Simulation summary

Compound; Symmetry; Functional; Magnetic moment per atom [Bohr magnetons per atom]
hexagonal Zr2Fe3Ru; #194; r2SCAN; 1.0